Relaxed structures from a DFT study of Ni on B's site at the perfect screw dislocation in BN (F-43m)

They can include metastable forms and reference structures, such as a clean host or a free molecule. Learned potentials proposed many of the starting structures, and made any amorphous part.

The defect in the perfect supercell (B287N288Ni, charge +1, net moment 2 μB), relaxed in r2SCAN:
576
Lattice="13.2641 -12.5055 0 13.2641 12.5055 0 0 0 10.2107" pbc="T T T"
N 13.265 -10.943 -0.001
B 14.739 -10.423 0
N 10.317 -8.856 -0.001
N 14.737 -8.86 0.001
B 11.791 -8.336 0
B 16.207 -8.342 0.003
N 7.369 -6.773 -0.001
N 11.789 -6.774 0
N 16.203 -6.777 0.004
B 8.843 -6.252 0
B 13.26 -6.253 0.002
B 17.667 -6.26 0.011
N 8.843 -4.69 0
N 13.259 -4.69 0.002
N 17.643 -4.69 0.022
B 5.898 -4.169 -0.001
B 10.315 -4.17 0.001
B 14.727 -4.168 0.004
B 19.098 -4.168 0.033
N 5.897 -2.606 0
N 10.316 -2.607 0.001
N 14.733 -2.605 0.002
N 19.146 -2.599 0.001
B 7.37 -2.087 0
B 11.788 -2.086 0.001
B 16.202 -2.081 0.003
B 20.61 -2.046 0.012
N 2.95 -0.522 -0.001
N 7.37 -0.523 0.001
N 11.79 -0.524 0.001
N 16.208 -0.519 0.001
N 20.623 -0.492 0.005
B 4.424 -0.003 0.001
B 8.843 -0.005 0.001
B 13.262 -0.002 0.001
B 17.678 0.006 0.001
B 22.108 0.016 0.001
N 4.422 1.561 0.001
N 8.844 1.559 0.002
N 13.264 1.562 0
N 17.683 1.567 -0.001
B 5.895 2.077 0.003
B 10.319 2.075 0.002
B 14.737 2.084 0
B 19.155 2.093 -0.001
N 5.894 3.642 0.003
N 10.32 3.638 0.003
N 14.738 3.647 -0.001
B 7.368 4.154 0.006
B 11.795 4.161 0.001
B 16.212 4.17 -0.001
B 20.632 4.172 -0.001
N 7.367 5.724 0.01
N 11.795 5.728 0.001
B 8.863 6.198 0.035
B 13.272 6.251 -0.001
B 10.358 8.327 0.016
N 8.936 7.718 0.16
B 12.529 -10.421 1.276
N 12.527 -8.859 1.276
N 16.948 -8.86 1.278
B 9.58 -8.335 1.276
B 13.999 -8.338 1.278
N 9.579 -6.774 1.276
N 13.997 -6.775 1.279
N 18.418 -6.776 1.281
B 6.633 -6.251 1.275
B 11.052 -6.253 1.277
B 15.466 -6.254 1.282
N 6.633 -4.69 1.276
N 11.052 -4.691 1.277
N 15.461 -4.689 1.284
N 19.887 -4.694 1.284
B 8.106 -4.169 1.276
B 12.523 -4.169 1.278
B 16.923 -4.166 1.292
B 21.365 -4.178 1.314
N 3.687 -2.605 1.275
N 8.107 -2.607 1.277
N 12.525 -2.607 1.278
N 16.939 -2.602 1.281
N 21.368 -2.608 1.266
B 5.161 -2.086 1.276
B 9.579 -2.087 1.277
B 13.996 -2.084 1.278
B 18.409 -2.076 1.283
B 22.844 -2.082 1.273
N 0.739 -0.521 1.275
N 5.16 -0.523 1.277
N 9.58 -0.524 1.277
N 13.999 -0.521 1.277
N 18.416 -0.516 1.277
N 22.842 -0.521 1.271
B 2.214 0 1.276
B 6.633 -0.004 1.278
B 11.053 -0.005 1.277
B 15.47 0.002 1.277
B 19.886 0.016 1.283
B 24.32 0.002 1.274
N 2.212 1.562 1.276
N 6.633 1.559 1.278
N 11.054 1.558 1.278
N 15.473 1.564 1.276
N 19.892 1.572 1.276
N 24.318 1.563 1.274
B 3.685 2.081 1.278
B 8.106 2.075 1.279
B 12.528 2.079 1.277
B 16.945 2.088 1.276
B 21.368 2.091 1.276
N 8.107 3.639 1.281
N 12.529 3.644 1.277
N 16.948 3.649 1.275
N 21.369 3.65 1.275
B 9.587 4.143 1.288
B 5.155 4.163 1.281
B 14.004 4.167 1.276
B 18.421 4.172 1.275
N 9.595 5.695 1.3
N 14.005 5.731 1.276
N 18.423 5.733 1.275
B 6.625 6.245 1.286
B 11.069 6.238 1.284
B 15.48 6.253 1.275
N 11.079 7.809 1.29
N 15.48 7.816 1.275
B 12.548 8.337 1.279
B 16.954 8.338 1.275
N 12.531 9.9 1.273
B 14.008 10.423 1.274
N 23.581 -2.606 2.548
N 20.629 -0.518 2.549
N 25.055 -0.521 2.549
B 22.105 0.004 2.55
N 22.105 1.564 2.55
B 11.795 10.423 2.549
N 13.265 -10.943 2.552
B 14.739 -10.422 2.553
N 10.316 -8.858 2.551
N 14.738 -8.859 2.554
B 11.79 -8.337 2.553
B 16.21 -8.339 2.555
N 7.369 -6.773 2.552
N 11.789 -6.775 2.553
N 16.209 -6.774 2.556
B 8.842 -6.252 2.552
B 13.26 -6.253 2.555
B 17.679 -6.254 2.559
N 8.843 -4.69 2.553
N 13.259 -4.69 2.556
N 17.678 -4.688 2.559
B 5.898 -4.168 2.552
B 10.315 -4.17 2.553
B 14.727 -4.168 2.558
B 19.148 -4.167 2.562
N 5.897 -2.606 2.552
N 10.316 -2.607 2.553
N 14.733 -2.604 2.555
N 19.154 -2.603 2.553
B 2.953 -2.084 2.551
B 7.37 -2.087 2.553
B 11.788 -2.087 2.554
B 16.203 -2.08 2.556
B 20.626 -2.079 2.551
N 2.95 -0.521 2.552
N 7.37 -0.523 2.554
N 11.79 -0.524 2.554
N 16.207 -0.518 2.554
B 0.003 0.001 2.551
B 4.424 -0.002 2.553
B 8.843 -0.005 2.554
B 13.262 -0.002 2.553
B 17.678 0.006 2.554
N 4.423 1.562 2.554
N 8.844 1.558 2.555
N 13.264 1.561 2.553
N 17.682 1.567 2.552
B 5.896 2.08 2.555
B 10.319 2.073 2.557
B 14.737 2.084 2.552
B 19.155 2.092 2.553
B 23.581 2.086 2.551
N 5.895 3.646 2.556
N 10.322 3.634 2.559
N 14.739 3.647 2.552
N 19.158 3.651 2.551
B 7.369 4.161 2.557
B 11.796 4.159 2.555
B 16.212 4.17 2.551
B 20.632 4.172 2.551
N 7.369 5.729 2.558
N 11.799 5.725 2.556
N 16.214 5.732 2.551
B 8.846 6.238 2.565
B 13.274 6.25 2.553
B 17.688 6.255 2.551
N 8.847 7.81 2.574
N 13.275 7.815 2.553
N 17.689 7.817 2.551
B 10.327 8.337 2.558
B 14.749 8.338 2.551
N 14.742 9.901 2.551
B 12.529 -10.42 3.828
N 12.527 -8.858 3.829
N 16.949 -8.858 3.831
B 9.579 -8.335 3.828
B 14 -8.337 3.83
N 9.579 -6.774 3.828
N 13.999 -6.774 3.83
N 18.421 -6.773 3.833
B 6.633 -6.251 3.828
B 11.052 -6.253 3.829
B 15.471 -6.253 3.832
N 6.633 -4.689 3.828
N 11.051 -4.691 3.83
N 15.47 -4.689 3.832
N 19.893 -4.688 3.834
B 8.106 -4.169 3.829
B 12.522 -4.169 3.83
B 16.94 -4.166 3.833
B 21.366 -4.165 3.829
N 3.688 -2.605 3.828
N 8.106 -2.607 3.829
N 12.524 -2.607 3.83
N 16.944 -2.603 3.83
N 21.367 -2.602 3.823
B 5.162 -2.085 3.829
B 9.579 -2.087 3.83
B 13.995 -2.083 3.83
B 18.414 -2.079 3.829
B 22.845 -2.08 3.823
N 0.739 -0.52 3.827
N 5.16 -0.522 3.829
N 9.58 -0.524 3.83
N 13.998 -0.521 3.83
N 18.418 -0.517 3.827
N 22.843 -0.52 3.824
B 2.214 0 3.828
B 6.634 -0.003 3.83
B 11.053 -0.006 3.831
B 15.469 0.003 3.829
B 19.891 0.007 3.825
B 24.319 0.003 3.826
N 2.212 1.563 3.829
N 6.633 1.562 3.831
N 11.055 1.556 3.831
N 15.472 1.565 3.829
N 19.893 1.567 3.825
N 24.318 1.563 3.827
B 3.686 2.083 3.83
B 8.107 2.078 3.831
B 12.529 2.079 3.83
B 16.945 2.088 3.828
B 21.368 2.089 3.826
N 8.107 3.644 3.833
N 12.531 3.643 3.83
N 16.948 3.65 3.828
N 21.369 3.649 3.827
B 5.157 4.166 3.832
B 9.583 4.156 3.832
B 14.005 4.166 3.829
B 18.421 4.173 3.827
N 9.585 5.724 3.832
N 14.007 5.73 3.828
N 18.423 5.734 3.827
B 11.062 6.247 3.829
B 6.629 6.251 3.834
B 15.482 6.253 3.827
N 11.063 7.814 3.825
N 15.483 7.817 3.827
B 12.541 8.338 3.826
B 16.955 8.338 3.827
N 12.531 9.901 3.825
B 14.008 10.423 3.826
N 13.266 -10.942 5.104
B 14.74 -10.421 5.105
N 10.316 -8.857 5.104
N 14.739 -8.858 5.106
B 11.79 -8.336 5.104
B 16.211 -8.338 5.107
N 7.369 -6.772 5.104
N 11.789 -6.774 5.105
N 16.211 -6.773 5.108
B 8.842 -6.252 5.104
B 13.261 -6.253 5.106
B 17.682 -6.252 5.108
N 8.842 -4.69 5.105
N 13.26 -4.69 5.106
N 17.682 -4.687 5.109
B 5.898 -4.168 5.105
B 10.315 -4.17 5.106
B 14.729 -4.167 5.105
B 19.152 -4.163 5.106
N 5.897 -2.606 5.105
N 10.316 -2.607 5.106
N 14.733 -2.604 5.106
N 19.156 -2.601 5.105
N 23.584 -2.604 5.099
B 2.953 -2.083 5.104
B 7.37 -2.086 5.106
B 11.788 -2.087 5.106
B 16.203 -2.08 5.104
B 20.627 -2.074 5.095
N 2.951 -0.52 5.104
N 7.37 -0.523 5.106
N 11.79 -0.524 5.107
N 16.207 -0.518 5.104
N 20.629 -0.514 5.098
N 25.057 -0.52 5.102
B 0.005 0.002 5.103
B 4.424 -0.001 5.105
B 8.843 -0.005 5.107
B 13.262 -0.002 5.106
B 17.678 0.006 5.102
B 22.105 0.007 5.099
N 4.423 1.563 5.106
N 8.844 1.56 5.107
N 13.264 1.561 5.106
N 17.682 1.567 5.103
N 22.106 1.566 5.102
B 5.896 2.081 5.107
B 10.319 2.074 5.106
B 14.737 2.084 5.105
B 19.154 2.094 5.1
B 23.581 2.087 5.102
N 5.896 3.647 5.108
N 10.321 3.638 5.105
N 14.739 3.647 5.105
N 19.157 3.652 5.102
B 7.369 4.164 5.108
B 11.796 4.16 5.104
B 16.213 4.17 5.104
B 20.632 4.173 5.103
N 7.371 5.732 5.11
N 11.799 5.727 5.101
N 16.214 5.733 5.104
B 8.846 6.244 5.1
B 13.275 6.251 5.102
B 17.688 6.255 5.104
N 8.851 7.815 5.084
N 13.279 7.816 5.098
N 17.689 7.817 5.104
B 10.332 8.34 5.093
B 14.75 8.338 5.101
N 14.744 9.902 5.103
B 11.798 10.425 5.1
B 21.378 -4.16 6.343
B 12.53 -10.419 6.38
N 12.528 -8.858 6.381
N 16.95 -8.858 6.383
B 9.58 -8.334 6.38
B 14 -8.337 6.381
N 9.579 -6.773 6.381
N 13.999 -6.774 6.382
N 18.422 -6.772 6.386
B 6.633 -6.251 6.38
B 11.052 -6.252 6.381
B 15.468 -6.253 6.381
N 6.633 -4.689 6.381
N 11.052 -4.691 6.382
N 15.465 -4.689 6.381
N 19.899 -4.686 6.391
B 8.106 -4.169 6.381
B 12.523 -4.169 6.382
B 16.93 -4.164 6.375
N 3.688 -2.605 6.381
N 8.107 -2.607 6.382
N 12.525 -2.607 6.383
N 16.941 -2.602 6.38
N 21.371 -2.595 6.374
B 5.162 -2.085 6.381
B 9.579 -2.087 6.382
B 13.996 -2.084 6.382
B 18.41 -2.074 6.375
B 22.849 -2.075 6.371
N 0.741 -0.519 6.379
N 5.161 -0.522 6.382
N 9.58 -0.524 6.383
N 13.999 -0.521 6.382
N 18.416 -0.514 6.377
N 22.844 -0.515 6.376
B 2.216 0.001 6.38
B 6.634 -0.003 6.382
B 11.053 -0.005 6.383
B 15.47 0.002 6.381
B 19.885 0.023 6.366
B 24.322 0.006 6.377
N 2.213 1.564 6.381
N 6.633 1.561 6.383
N 11.055 1.559 6.383
N 15.473 1.564 6.381
N 19.891 1.576 6.373
N 24.319 1.565 6.379
B 3.686 2.083 6.382
B 8.107 2.078 6.384
B 12.528 2.08 6.382
B 16.945 2.088 6.38
B 21.368 2.094 6.375
N 8.108 3.645 6.385
N 12.529 3.645 6.382
N 16.948 3.65 6.38
N 21.369 3.651 6.379
B 9.586 4.149 6.379
B 5.158 4.166 6.384
B 14.004 4.167 6.381
B 18.421 4.173 6.379
N 9.595 5.712 6.368
N 14.005 5.731 6.38
N 18.423 5.734 6.38
B 11.073 6.244 6.373
B 6.631 6.253 6.385
B 15.48 6.254 6.38
N 11.093 7.815 6.358
N 15.481 7.817 6.38
B 12.555 8.339 6.37
B 16.954 8.338 6.38
N 12.536 9.903 6.377
B 14.01 10.425 6.378
N 8.966 7.763 7.498
B 19.114 -4.159 7.646
N 23.588 -2.6 7.648
B 20.612 -2.026 7.624
N 20.619 -0.481 7.636
B 22.108 0.021 7.646
B 8.866 6.218 7.643
B 10.376 8.337 7.623
N 13.267 -10.941 7.657
B 14.74 -10.422 7.657
N 10.317 -8.855 7.656
N 14.738 -8.859 7.658
B 11.791 -8.335 7.657
B 16.209 -8.341 7.659
N 7.369 -6.773 7.657
N 11.79 -6.774 7.658
N 16.206 -6.776 7.659
B 8.843 -6.252 7.657
B 13.261 -6.253 7.658
B 17.671 -6.259 7.657
N 8.843 -4.69 7.658
N 13.26 -4.69 7.659
N 17.655 -4.689 7.652
B 5.898 -4.168 7.657
B 10.315 -4.17 7.658
B 14.728 -4.168 7.658
N 5.897 -2.606 7.658
N 10.316 -2.607 7.659
N 14.734 -2.605 7.659
N 19.149 -2.595 7.656
B 2.953 -2.084 7.657
B 7.37 -2.087 7.658
B 11.788 -2.086 7.659
B 16.203 -2.08 7.657
N 2.951 -0.521 7.657
N 7.37 -0.523 7.659
N 11.79 -0.524 7.659
N 16.208 -0.519 7.657
N 25.059 -0.517 7.654
B 0.007 0.003 7.655
B 4.424 -0.002 7.658
B 8.843 -0.005 7.659
B 13.262 -0.002 7.659
B 17.678 0.007 7.655
N 4.423 1.562 7.659
N 8.844 1.56 7.66
N 13.264 1.562 7.659
N 17.683 1.567 7.656
N 22.107 1.573 7.653
B 5.897 2.079 7.659
B 10.319 2.076 7.66
B 14.737 2.084 7.658
B 19.154 2.094 7.653
B 23.584 2.091 7.654
N 5.896 3.646 7.661
N 10.32 3.641 7.659
N 14.738 3.648 7.657
N 19.158 3.652 7.656
B 7.37 4.16 7.662
B 11.795 4.162 7.658
B 16.212 4.17 7.657
B 20.632 4.173 7.656
N 7.372 5.739 7.664
N 11.796 5.729 7.656
N 16.214 5.733 7.657
B 13.273 6.252 7.656
B 17.688 6.255 7.657
N 13.274 7.816 7.655
N 17.688 7.817 7.657
B 14.748 8.338 7.656
N 14.743 9.901 7.656
B 11.804 10.428 7.652
B 12.532 -10.417 8.933
N 12.528 -8.857 8.934
N 16.945 -8.864 8.936
B 9.58 -8.334 8.933
B 14 -8.338 8.935
N 9.58 -6.773 8.934
N 13.998 -6.774 8.936
N 18.4 -6.792 8.94
B 6.633 -6.251 8.933
B 11.052 -6.253 8.934
B 15.467 -6.254 8.937
N 6.633 -4.69 8.934
N 11.052 -4.691 8.935
N 15.464 -4.69 8.937
B 8.107 -4.169 8.934
B 12.523 -4.169 8.935
B 16.925 -4.165 8.939
Ni 21.368 -4.167 8.935
N 3.688 -2.605 8.933
N 8.107 -2.607 8.935
N 12.525 -2.607 8.935
N 16.941 -2.603 8.936
N 21.352 -2.396 8.905
B 5.161 -2.085 8.934
B 9.579 -2.087 8.935
B 13.996 -2.084 8.935
B 18.408 -2.074 8.934
B 22.867 -2.047 8.921
N 0.74 -0.521 8.933
N 5.16 -0.522 8.935
N 9.58 -0.524 8.935
N 13.999 -0.521 8.935
N 18.417 -0.515 8.932
N 22.854 -0.493 8.928
B 2.215 -0.001 8.934
B 6.634 -0.004 8.935
B 11.053 -0.005 8.935
B 15.47 0.002 8.934
B 19.884 0.021 8.929
B 24.331 0.014 8.93
N 2.212 1.562 8.934
N 6.633 1.56 8.936
N 11.054 1.559 8.935
N 15.473 1.564 8.934
N 19.892 1.574 8.931
N 24.321 1.57 8.932
B 3.684 2.078 8.935
B 8.107 2.076 8.936
B 12.528 2.08 8.935
B 16.946 2.088 8.933
B 21.369 2.093 8.932
N 8.107 3.644 8.938
N 12.529 3.645 8.935
N 16.948 3.649 8.933
N 21.369 3.651 8.932
B 5.151 4.152 8.938
B 9.585 4.153 8.937
B 14.004 4.167 8.934
B 18.421 4.172 8.933
N 9.588 5.723 8.938
N 14.004 5.731 8.933
N 18.423 5.733 8.933
B 6.605 6.218 8.947
B 11.066 6.244 8.934
B 15.48 6.253 8.933
N 11.065 7.811 8.93
N 15.48 7.817 8.933
B 12.544 8.337 8.932
B 16.954 8.338 8.933
N 12.531 9.9 8.931
B 14.009 10.423 8.932
N 19.692 -4.742 8.962
N 23.575 -2.609 10.204
B 2.953 -2.084 10.21
N 25.056 -0.521 10.207
B 0.005 0.001 10.209
N 22.106 1.57 10.209
B 23.583 2.09 10.209
N 19.158 3.651 10.209
N 16.214 5.732 10.209
B 17.688 6.254 10.209
N 13.272 7.816 10.209
N 17.688 7.816 10.209
B 14.747 8.338 10.209
N 14.742 9.901 10.209
B 11.799 10.423 10.207
